mBEEF predicts that In$_{2}$Bi$_{2}$Se$_{3}$Te$_{3}$ [R3m] (remark: doubtful: it includes the strain energy of another functional's geometry) has an enthalpy of formation of -0.30 eV atom⁻¹.
MACE-MPA-0 (machine-learned potential) gives GaCrVC [P$\bar{3}$m1] an isotropic shear modulus μ (Hill approximation) of 85.74 GPa, a modulus of elasticity (Hill average) of 219.4 GPa, an elastic tensor component C$_{11}$ of 300.2 GPa, an elastic tensor component C$_{12}$ of 104.5 GPa, an elastic tensor component C$_{13}$ of 114.5 GPa and an elastic tensor component C$_{33}$ of 233.3 GPa.
BEEF-vdW predicts that Pd2AgCu3 [I4/mmm] has a mean atomic volume of 14.5 Å^3/atom.
HSE06 predicts that Ag$_{4}$TiMg [Cmmm] has a mean atomic volume of 17.3 Å^3/atom.
r²SCAN gives Ga$_{3}$Pt$_{5}$ [Pbam] a lattice parameter a of 5.527 angstrom, a cell parameter along the b axis of 10.92 angstrom, a lattice constant c of 3.945 angstrom, a density of 16.52 g cm⁻³, an average distance from each atom to its closest neighbor of 2.574 angstrom and a minimum distance from Ga to its nearest neighbors of 2.530 angstrom.
SevenNet-l3i5 (machine-learned potential) predicts that BiPd$_{6}$Ca [Amm2] has a transverse sound velocity v$_{t}$ of the polycrystalline aggregate of 1.905 km s⁻¹ and an elastic Debye temperature θ$_{D}$ of 245.2 K.
PET-OMat-S+D3(BJ) (machine-learned potential) predicts that xenon [P6$_{3}$/mmc] (4 GPa) has a H − H$_{fcc}$ of 4.770 meV per atom.
HSE06+D3 predicts that arsenic selenide [C2/m] (3 GPa) has a theoretical band gap of 0.92 eV. As measured, As2Se3 (amorphous) at ambient pressure has an optical gap of 1.76 eV (Tauc plot).
PBEsol+DMFT predicts that Rh$_{3}$Ti$_{5}$ [P4/mmm] has a highest long-lived on-site d-electron moment in the paramagnetic (PM) phase of 0.142 μ_B, a largest instantaneous d-shell magnetic moment of 1.625 μ_B and a mass enhancement factor of 1.166.
r²SCAN+rVV10 predicts that Sn$_{3}$Si$_{5}$C$_{6}$Ge$_{2}$ [P3m1] (biaxial ε$_{∥}$ = +1.6%, (0001) plane) has a lattice parameter a of 3.337 angstrom, a lattice constant c of 25.46 angstrom, a density of 4.827 g cm⁻³, an average distance from each atom to its closest neighbor of 2.020 angstrom, a minimum distance from Si to its nearest neighbors of 1.863 angstrom and a strain along the (0001) plane normal of -0.405 %.
MACE-MPA-0 (machine-learned potential) predicts that Ag$_{2}$W$_{2}$NbAl$_{3}$ [Pmm2] (3 GPa) has a mean atomic volume of 15.7 Å^3/atom.
PBEsol+SOC gives Mn$_{2}$Cd$_{2}$SeTe$_{3}$ [P3m1] a largest on-site spin moment of 4.347 μ_B and a largest magnitude of the atomic orbital moment μ$_{L}$ of 0.022 μ_B.
PBEsol+DMFT predicts that CoV [Pm$\bar{3}$m] has a highest long-lived on-site d-electron moment in the paramagnetic (PM) phase of 0.746 μ_B, a largest instantaneous d-shell magnetic moment of 1.961 μ_B and a mass enhancement factor of 2.068.
r²SCAN gives δ2-molybdenum mononitride (strained +5.4% in shear between [11$\bar{2}$0] and [1$\bar{1}$00]) an electronic DOS in a window of about ±0.2 eV centered on the Fermi energy of 0.472 states/eV per atom, an average v$_{F}$ of 6.895 10⁵ m/s, an E$_{strain}$ of 16.66 meV per atom and a shear stress of 10.18 GPa.
PBEsol gives SnMgC$_{2}$N$_{4}$ [R$\bar{3}$m] a density of 3.513 g cm⁻³, an average distance from each atom to its closest neighbor of 1.524 angstrom, a lattice parameter a of 3.485 angstrom, a lattice constant c of 30.08 angstrom and a mean distance d$_{avg}$ of the 6 nearest atoms from the Sn site of 2.484 angstrom.
evGW0@r²SCAN predicts that MoSbF6 [R-3] has a theoretical band gap of 4.80 eV.
PBEsol gives In$_{5}$ReCe [P4/mmm] a mean atomic volume of 23.3 Å^3/atom.
rVV10 predicts that In2PdHg2Cl8 [C2/m] has an isotropic shear modulus μ (Hill approximation) of 8.33 GPa, a modulus of elasticity (Hill average) of 22.03 GPa and a Poisson's ratio (Hill) of 0.323.
MACE-MPA-0 (machine-learned potential) predicts that a 2D sheet of aluminum monoselenide (ε$_{biax}$ = -2% in plane) has an E$_{strain}$ of 7.117 meV per atom and a mean in-plane stress (σ$_{xx}$ + σ$_{yy}$)/2 (negative in compression) of -2.042 N/m.
MACE-MPA-0 (machine-learned potential) gives Pt$_{2}$PdBaO$_{6}$ [Cmmm] a mean atomic volume of 13.4 Å^3/atom.
TASK predicts that TaCoSr$_{2}$O$_{6}$ [Fm$\bar{3}$m] has a median of the energy distribution of optical transitions of 6.554 eV.
LDA gives GaCu$_{2}$Mn [Fm$\bar{3}$m] (relaxed from I4/mmm) an enthalpy of formation of 0.06 eV atom⁻¹.
rev-vdW-DF2 predicts that P2S3 [P21/m] has a mean atomic volume of 20.0 Å^3/atom.
HSE06 predicts that ScY$_{3}$O$_{6}$ [R3] (-1.6% uniaxial strain parallel to [0001]) has an avg. transverse strain ε$_{T}$ of 0.361 %.
HSE06 gives ZrHfSbAs [P6$_{3}$mc] (remark: doubtful: it includes the strain energy of another functional's geometry) an energy relative to the P$\bar{6}$m2 ordering of -0.875 meV per atom.
r²SCAN+D3(BJ) gives Ga5Al3Te3Se5 [P3m1] (+3.6% shear strain between [11-20] and [1-100]) a direction-averaged hole mass m$_{h}$ (harmonic mean) of 0.291 m0, an E$_{strain}$ of 3.700 meV per atom and a shear stress of 1.243 GPa.
PET-OMat-S (machine-learned potential) gives Zr$_{6}$TaSc [P$\bar{6}$m2] an elastic tensor component C$_{44}$ of 27.76 GPa, a Poisson's ratio (Hill) of 0.344, a polycrystalline longitudinal sound velocity of 4.392 km s⁻¹, a transverse sound velocity v$_{t}$ of the polycrystalline aggregate of 2.145 km s⁻¹ and an elastic Debye temperature θ$_{D}$ of 253.6 K.
r²SCAN predicts that LuSbO$_{4}$ [I4$_{1}$/amd] has an elastic tensor component C$_{44}$ of 59.49 GPa, a Poisson's ratio (Hill) of 0.341, a polycrystalline longitudinal sound velocity of 5.485 km s⁻¹, a transverse sound velocity v$_{t}$ of the polycrystalline aggregate of 2.696 km s⁻¹ and an elastic Debye temperature θ$_{D}$ of 372.3 K.
SevenNet-0+D3(BJ) (machine-learned potential) gives AlGaSTeSe [P1] (biaxial ε$_{∥}$ = -1.5%, (100) plane) a mean atomic volume of 24.6 Å^3/atom.
EAM (force field) predicts that PdTa [P4/nmm] (biaxial ε$_{∥}$ = -1.5%, (001) plane) (remark: doubtful: it relaxed to a cell whose proportions differ from the given one's by over 8%) has a mean atomic volume of 17.0 Å^3/atom.
AM05 gives monoclinic aluminium niobate [C2/m] (+1.5% uniaxial strain parallel to [010]) (remark: doubtful) a direction-averaged hole mass m$_{h}$ (harmonic mean) of 3.140 m0.
r²SCAN+D3(BJ) predicts that Ta$_{2}$Te$_{9}$ [C2/c] has a density of 7.017 g cm⁻³, an average distance from each atom to its closest neighbor of 2.773 angstrom, a lattice parameter a of 11.60 angstrom, a cell parameter along the b axis of 13.82 angstrom, a lattice constant c of 8.953 angstrom and an interaxial angle β in the conventional cell of 95.25 deg.